DFT results

graftonite-type Mn3(PO4)2 [P21/c] was studied in r2SCAN+U, where its stiffness coefficient c46 equals 3.7 GPa.

Within r2SCAN meta-GGA, La2Zn12Al5 [R-3m] is found to have a volume-normalised absorption cross-section of a small spherical particle in water over 400–700 nm of 8.9 μm²/μm³ and a volume-normalised absorption cross-section of a small spherical particle in water over 700–1350 nm of 3.0 μm²/μm³.

Within r2SCAN meta-GGA, the calcium neptunium zirconium oxide CaNpZrO₆ [P-31c] is found to have an electron eff. mass (ab plane) of 21 m_e.

Within r2SCAN meta-GGA, the La-Ir-Zn-Al compound La₂Ir₃ZnAl₄ [P-4m2] is found to have an ωp of 4.07 eV, an rms Fermi velocity ⟨v_F²⟩^(1/2) of 4.18 ×10⁵ m/s, a ρ·λ of 13.1 ×10⁻¹⁶ Ω m², a smallest principal plasma frequency of 3.01 eV, a plasma frequency along the direction where it is highest of 4.51 eV and a ρλ along the most favorable axis of 10.9 ×10⁻¹⁶ Ω m².

Within r2SCAN meta-GGA, the Mg-Au-Zn compound Mg₃Au₄Zn₂ [C2/m] is found to have an ωp of 7.15 eV, an rms Fermi velocity ⟨v_F²⟩^(1/2) of 11.2 ×10⁵ m/s, a ρ·λ of 11.2 ×10⁻¹⁶ Ω m², a smallest principal plasma frequency of 6.64 eV, a plasma frequency along the direction where it is highest of 7.55 eV and a ρλ along the most favorable axis of 10.1 ×10⁻¹⁶ Ω m².

C₁₃H₉N₃O₂ [P2₁] was studied in r2SCAN+rVV10, where its N 2p orbital occupancy per atom equals 2.7 and its centre of gravity of the occupied N 2p states with respect to the top of the valence band equals -5.96 eV.

the Ir-In compound IrIn₅ [Pmma] was studied in r2SCAN meta-GGA, where its (ρλ)_max (worst transport axis) equals 30.2 ×10⁻¹⁶ Ω m².

Within r2SCAN meta-GGA, the La-Ga compound La₃Ga₈ [Immm] is found to have a mean ε2 over 800–2500 nm (interband only, no Drude term) of 37.

Within r2SCAN+rVV10, MgB12H12 [Cc] is found to have an avg. Bader charge (Mg) of 1.77 e, an avg. Bader charge (B) of 0.50 e and an avg. Bader charge (H) of -0.64 e.

Within r2SCAN+U, the aluminum chromium tungsten oxide AlCrWO₆ [P-31c] is found to have an absolute value of the nuclear quadrupole coupling constant of oxygen of 2.83 MHz and a highest zero-field quadrupole resonance frequency of the O nuclei of 0.773 MHz.

Within r2SCAN meta-GGA, the lithium titanium osmium oxide Li₄TiOsO₆ [C2] is found to have a Ti 3d orbital occupancy per atom of 2.1, a centre of gravity of the occupied Ti 3d states with respect to the top of the valence band of -4.52 eV, an Os 5d orbital occupancy per atom of 5.6, a centre of gravity of the occupied Os 5d states with respect to the top of the valence band of -4.02 eV, an O 2p orbital occupancy per atom of 5.1 and a centre of gravity of the occupied O 2p states with respect to the top of the valence band of -4.24 eV.

the Ni-Pt-Zn compound Ni₂PtZn [P4/mmm] was studied in r2SCAN meta-GGA, where its Re(ε) at 633 nm equals -8.8 and its imaginary dielectric function ε2(633 nm) equals 21.

Within HSE06 hybrid DFT, the actinium iron neptunium oxide Ac₂FeNpO₈ [P-1] is found to have a largest absolute integrated magnetization in any Fe atomic sphere of 2.55 μ_B.

Y2Nb3Si4 [P41212] was studied in r2SCAN meta-GGA, where its V/N equals 18 A^3/atom.

the barium gold tin phosphide Ba₂Au₂SnP [P-6m2] was studied in r2SCAN meta-GGA, where its heat of formation equals -0.9 eV/atom.

scandium(III) telluride [Fddd] was studied in r2SCAN+rVV10, where its ratio of bulk to shear moduli (K/G) equals 1.48, its longitudinal sound velocity equals 3.86 km s⁻¹, its transverse wave speed cT equals 2.30 km s⁻¹, its average elastic wave velocity vm equals 2.55 km s⁻¹, its Debye temperature TD equals 245 K and its minimum phonon thermal conductivity equals 0.49 W/(m·K).

Within r2SCAN+rVV10, the potassium actinium plutonium sulfide K₂AcPuS₄ [P2/m] is found to have an electron band mass of 7.70 m_e.

the Mg-Zr-Zn compound MgZr₂Zn₆ [P6/mmm] was studied in r2SCAN meta-GGA, where its ωp equals 3.79 eV, its rms Fermi velocity ⟨v_F²⟩^(1/2) equals 5.21 ×10⁵ m/s, its ρ·λ equals 18.8 ×10⁻¹⁶ Ω m², its smallest principal plasma frequency equals 3.29 eV, its plasma frequency along the direction where it is highest equals 4.64 eV and its ρλ along the most favorable axis equals 11.7 ×10⁻¹⁶ Ω m².

PuO₅As [C2/c] was studied in r2SCAN meta-GGA, where its E_hull equals 35 meV/atom, its E_coh equals 5.04 eV/atom, its density ρ equals 6.05 g/cm^3 and its SOC-corrected formation energy equals -2.185 eV/atom.

Within r2SCAN+U+rVV10, InMnIBr₄ [C2/m] is found to have an E_hull of 120 meV/atom, a density ρ of 4.05 g/cm^3 and a SOC-corrected formation energy of -0.914 eV/atom.

the magnesium manganese oxide Mg₂Mn₃O₈ [Pmn2₁] was studied in HSE06 hybrid DFT, where its largest absolute integrated magnetization in any Mn atomic sphere equals 2.62 μ_B.

the Ca-Pd-Bi compound CaPd₃Bi [Imma] was studied in r2SCAN meta-GGA, where its lightness (L*) equals 79, its CIE a* equals 2, its CIE b* equals 3 and its chroma C* equals 3.

Within r2SCAN meta-GGA, the Ca-Rh-Pd compound Ca₄RhPd [C2/c] is found to have a volume-normalised absorption cross-section of a small spherical particle in water over 400–700 nm of 32 μm²/μm³ and a volume-normalised absorption cross-section of a small spherical particle in water over 700–1350 nm of 7.2 μm²/μm³.

Within r2SCAN meta-GGA, the Ni-Ta-In compound Ni₂TaIn [P4/mmm] is found to have a reflectance (λ = 450 nm) of 49 %, a reflectance (λ = 550 nm) of 48 %, a reflectance (λ = 633 nm) of 43 % and a reflectance (λ = 650 nm) of 43 %.

Within r2SCAN meta-GGA, the Mg-Co-Zn compound Mg₂CoZn [Imm2] is found to have a zz component of the Co electric-field-gradient tensor in its principal axis system of -2.50 ×10²¹ V/m², an EFG asymmetry parameter η at the Co site of 0.35, an absolute value of the nuclear quadrupole coupling constant of cobalt of 25.4 MHz, a highest zero-field quadrupole resonance frequency of the Co nuclei of 5.38 MHz, a zz component of the Zn electric-field-gradient tensor in its principal axis system of 2.42 ×10²¹ V/m² and an EFG asymmetry parameter η at the Zn site of 0.71.

TiPdIn2 [P4/mmm] was studied in r2SCAN meta-GGA, where its Ti 3d partial density of states at the Fermi level per eV per Ti atom equals 0.96, its Pd 4d partial density of states at the Fermi level per eV per Pd atom equals 0.16, its In 5s partial density of states at the Fermi level per eV per In atom equals 0.014 and its In 5p partial density of states at the Fermi level per eV per In atom equals 0.21.

Within r2SCAN meta-GGA, K2GeF8 [C2/m] is found to have a hole mass along the b-axis of 6.5 m_e and a hole effective mass mh* at 7° from [100] of 9.4 m_e.

Within r2SCAN meta-GGA, the Dy-Pt-In compound Dy₂Pt₇In₁₆ [Cmmm] is found to have a reflectance (λ = 450 nm) of 58 %, a reflectance (λ = 550 nm) of 59 %, a reflectance (λ = 633 nm) of 57 % and a reflectance (λ = 650 nm) of 56 %.

Within r2SCAN meta-GGA, the nickel ruthenium selenide Ni₈RuSe₈ [Fm-3m] is found to have a μ0M of 0.022 T and a DOS spin polarization at EF of 11 %.

the manganese indium fluoride MnInF₅ [Immm] was studied in r2SCAN+U, where its V/N equals 16 A^3/atom.

TcK₅O₄Cl₂ [Amm2] was studied in HSE06 hybrid DFT, where its computed bandgap energy equals 2.8 eV.

Fe9Ti7O24 [P1] was studied in r2SCAN+U, where its stiffness coefficient c45 equals -0.2 GPa, its stiffness coefficient c46 equals -5.3 GPa and its stiffness coefficient c56 equals -4.5 GPa.